compound & space group & method & unit-cell parameter a [Å] & b-axis length [Å] & c [Å] \\
\hline
triclinic InTaOBr$_{4}$ & P1, triclinic & r2SCAN+rVV10 & 3.853 & 6.848 & 7.696 \\